Crystal  Space group  System  Method  Result
monoclinic ordered W0.25Mo0.75N  No. 12  -1.5% uniaxial deformation along [010]  PBEsol  average DOS within approximately ±0.2 eV of the Fermi level 0.440 states/eV per atom; strain energy 3.898 meV/atom; uniaxial tensile stress (negative in compression) -8.170 GPa
tetragonal strontium zirconium niobium oxide Sr2ZrNbO6  No. 87  (100)-plane biaxial strain: +1.2%  PBEsol  average DOS within approximately ±0.2 eV of the Fermi level 0.247 states/eV per atom
monoclinic iron cobalt platinum boride Fe2CoPtB4  No. 6  at the lattice parameters of Fe2CoNiB4  PBEsol  average DOS within approximately ±0.2 eV of the Fermi level 0.484 states/eV per atom; spin polarization around the Fermi energy -43.88 %; maximum site-projected spin moment 0.837 μB
ZrNbMo2N4  P2/m  +0.75% biaxial strain in the (001) plane  PBEsol  average DOS within approximately ±0.2 eV of the Fermi level 0.330 states/eV per atom; strain energy 2.362 meV/atom; average of the two in-plane principal stresses (tension taken as positive) 4.692 GPa